compound & space group & case & theory & result \\
\hline
ilmenite-type magnesium metastannate & No. 148 & - & PBE0 & formation energy per atom -2.14 eV atom⁻¹ \\
Ta4VGeC4 & P3m1 & no spin & r²SCAN & formation energy per atom -0.61 eV atom⁻¹ \\
double perovskite Ca2MnO6Re & - & - & r²SCAN & ρ_calc 5.92 g/cm3; crystal binding energy relative to isolated atoms 5.70 eV atom⁻¹ \\
Cs2AgZnF6 & P42/mnm & - & r²SCAN & ρ_calc 5.53 g/cm3; crystal binding energy relative to isolated atoms 3.51 eV atom⁻¹ \\